Simulation summary

NiF2(110), top Ni atom (originally bonded to 5 F) carrying 1 hfac (the surface has 1 F fewer), 1.20 nm² cell
functional: r2SCAN+rVV10
net Bader charge on the Ni atom: 1.49 e
overall QTAIM (Bader) charge of the ligands: -0.73 e
distance the Ni atom is displaced outwards: 0.06 angstrom
minimum Ni-surface bond length: 1.98 angstrom
number of unbroken bonds between the Ni atom and the surface: 5